[r²SCAN+U ΔSCF, scaled to measurement] monoclinic Ba2Ca3Si2N6 in C2/m: estimated energy of the first Ce³⁺ 4f–5d absorption band = 1.64 eV